Simulation summary

TaSn2S3Se3 [P3m1], neutral Se-on-Sn antisite (site 2 of 2), 36-atom cell by r2SCAN+D3(BJ) => mean outward relaxation of the nearest neighbours around the defect -0.014 Å, largest displacement magnitude among host-lattice atoms 0.053 Å
Ca₂IrInN [P4/mmm] by DFT (r2SCAN) => mean density of states in a window of roughly ±0.4 eV centred on E_F 0.428 states/eV per atom
Pb₄SSe₂Te [R3m], (112̄0) surface plane, 8.7 Å thick layer by HSE03 => calculated VBM–CBM gap 1.6 eV
Cd₈SeTe₇ [Pmm2] by mBJ => photon energy at which the absorption coefficient reaches 10 μm⁻¹ 2.878 eV, optical reflectivity at a wavelength of 589 nm 23.08 %, imaginary refractive index (589 nm) 0.224